First-principles data

crystal & case & functional & remark & result \\
\hline
a free-standing (211) film of 5 cation layers cut from antipolar orthorhombic (Pbca) HfO2 & indexed on a 10.0 × 5.2 × 5.0 Å cell, at +1.5% biaxial strain, bare & r2SCAN+rVV10 & this method missed its lab check & deviation of the cation interplanar spacing d_1,2 from its bulk value (planes indexed from the surface, averaged over the two film surfaces) 0.2 %; deviation of the cation interplanar spacing d_2,3 from its bulk value (planes indexed from the surface, averaged over the two film surfaces) 0.1 % \\
a free-standing (101) film of 3 cation layers cut from polar orthorhombic (Pca21) ZrO2 & polar axis c, bare, faces named by its polarization as cut & r2SCAN+rVV10 & this method missed its lab check; the film left that phase as it relaxed, and what it became depends on the search & interlayer relaxation between cation layers 1 and 2 relative to the bulk (numbered from the positive polar surface) -8.8 %; interlayer relaxation between cation layers 2 and 3 relative to the bulk (numbered from the positive polar surface) -8.8 % \\
free-standing (110) slab of polar orthorhombic (Pca21) Hf$_{0.5}$Zr$_{0.5}$O$_2$ with 8 cation layers & c-axis polarization, plane-by-plane Hf/Zr alternation, top and bottom each with 1 NH in place of O per 37 Å² cell & r2SCAN+rVV10 & not checked against measurements & deviation of the cation interplanar spacing d_1,2 from its bulk value (planes indexed from the surface, averaged over the two film surfaces) -15.6 %; deviation of the cation interplanar spacing d_2,3 from its bulk value (planes indexed from the surface, averaged over the two film surfaces) 7.0 %; deviation of the cation interplanar spacing d_3,4 from its bulk value (planes indexed from the surface, averaged over the two film surfaces) -5.0 %; deviation of the cation interplanar spacing d_4,5 from its bulk value (planes indexed from the surface, averaged over the two film surfaces) 2.9 % \\